Task: estimate the optB88-vdW//rev-vdW-DF2 result for c-C5H5(a) + O(a) → c-[CCHCHCHCH](a) + OH(a) on Ir(111) (remark: the same calculation in rev-vdW-DF2 missed its lab check).
Answer: E_act vs. separately adsorbed reactants 1.71 eV

Task: estimate the RPBE//rev-vdW-DF2 result for the NCHO + O → NCO + OH reaction with all species adsorbed on Cu(111).
Answer: E_act vs. separately adsorbed reactants 1.03 eV

Task: estimate the rev-vdW-DF2 result for the elementary step TiBr2(ads) + H(ads) → TiBr(ads) + HBr(ads) on C54-TiSi2(111) with Si termination (remark: this method missed its lab check).
Answer: E_act vs. separately adsorbed reactants 1.42 eV

Task: estimate the optB88-vdW//rev-vdW-DF2 result for the reaction Ru(EtCp)* + O* → Ru* + cyclo[C(CH2CH3)CHCH(O)CHCH]* on Ru(10-11) (remark: the same calculation in rev-vdW-DF2 missed its lab check; the path may rise further; only an estimate, as no saddle converged).
Answer: E_act vs. separately adsorbed reactants 2.04 eV

Task: estimate the r2SCAN+rVV10//rev-vdW-DF2 result for the reaction Al(CH3)2ClI* + Cu* → Al(CH3)ClI* + Cu(CH3)* on Al-terminated θ-CuAl2(001) (remark: the same calculation in rev-vdW-DF2 missed its lab check; the surface itself rearranges; the path may rise further; only an estimate, as no saddle converged).
Answer: E_act vs. separately adsorbed reactants 0.49 eV

Q: What does optB88-vdW//rev-vdW-DF2 give for the reaction IrCl3* + SiI3* → IrCl2* + SiClI3* on Si-terminated IrSi(011) (axes b < a < c) (remark: the same calculation in rev-vdW-DF2 missed its lab check; a bond is so stretched that an adsorbate may be little more than its pieces; a lower path, on which other bonds change too, may exist; the barrier may be far too high, as the path may not begin at the reactant's lowest pose; further bonds break past the saddle)?
A: The E_act vs. separately adsorbed reactants is 1.04 eV.

Task: estimate the optB88-vdW//rev-vdW-DF2 result for the reaction Mo(N(CH3)2)* + H* → Mo* + HN(CH3)2* on Mo(321) (remark: the same calculation in rev-vdW-DF2 missed its lab check; the saddle is only one stage's, and another may be higher; the barrier may be too low, as DFT didn't follow the whole path; DFT didn't follow the whole path).
Answer: E_act vs. separately adsorbed reactants 1.49 eV

Task: estimate the rev-vdW-DF2 result for the CH2C(O)CHC(CH2)O + O → CH2C(O)CHC(CH)O + OH reaction with all species adsorbed on Rh(111) (remark: this method missed its lab check).
Answer: E_act vs. separately adsorbed reactants 1.69 eV

Task: estimate the optB88-vdW//rev-vdW-DF2 result for the abstraction of one CH3CH(CH2)CH3 ligand from Al(CH3CH(CH2)CH3)3F* by RhF5* to yield Al(CH3CH(CH2)CH3)2F* and Rh(CH3CH(CH2)CH3)F5* on Al/Rh-terminated RhAl(110) (remark: the same calculation in rev-vdW-DF2 missed its lab check; a lower path, on which other bonds change too, may exist; only an estimate, as no saddle converged; a reactant or product has no intact minimum).
Answer: E_act vs. separately adsorbed reactants 2.16 eV

Q: What does r2SCAN+rVV10//rev-vdW-DF2 give for the N(CH3)2 + O → CH3NCH2 + OH reaction with all species adsorbed on W(110) (remark: the same calculation in rev-vdW-DF2 missed its lab check)?
A: The E_act vs. separately adsorbed reactants is 1.38 eV.

Q: What does RPBE//rev-vdW-DF2 give for Al(CH3CH(CH2)CH3)3* + TiCl4* → Al(CH3CH(CH2)CH3)3Cl* + TiCl3* on the Al-terminated Al3Ti(110) surface (remark: the saddle is only one stage's, and another may be higher; DFT didn't follow the whole path)?
A: The E_act vs. separately adsorbed reactants is 1.11 eV.

Q: What does r2SCAN+rVV10//rev-vdW-DF2 give for the reaction TiCpCl3* + H* → TiCpCl2* + HCl* on Al-terminated γ-TiAl(110) (remark: the same calculation in rev-vdW-DF2 missed its lab check; the energy of spin polarization is rev-vdW-DF2's; probably too high; only an estimate, as no saddle converged; the slab's lower magnetic state isn't used; the top lies below the separated reactants or products)?
A: The E_act vs. separately adsorbed reactants is 0.80 eV.

Task: estimate the r2SCAN+rVV10//rev-vdW-DF2 result for the surface reaction RuH2(PF3)4* + H* → RuH(PF3)4* + H2* on the Al-terminated RuAl(100) surface (remark: the same calculation in rev-vdW-DF2 missed its lab check).
Answer: E_act vs. separately adsorbed reactants 0.05 eV

Task: estimate the r2SCAN+rVV10//rev-vdW-DF2 result for adsorbed MoO2Cl2 + adsorbed Si → adsorbed MoO2Cl + adsorbed SiCl on Si-terminated tetragonal MoSi2(112) (remark: the same calculation in rev-vdW-DF2 missed its lab check; the surface itself rearranges).
Answer: E_act vs. separately adsorbed reactants 0.57 eV

Q: What does r2SCAN+rVV10//rev-vdW-DF2 give for the surface reaction H2O* + I* → HI* + OH* on the Al-terminated Al3Ta(110) surface (remark: the same calculation in rev-vdW-DF2 missed its lab check; a lower minimum lies just before the saddle)?
A: The E_act vs. separately adsorbed reactants is 0.65 eV.

Q: What does rev-vdW-DF2 give for the CH3CN + O → CH2CN + OH reaction with all species adsorbed on Ni(111) (remark: this method missed its lab check)?
A: The E_act vs. separately adsorbed reactants is 1.31 eV.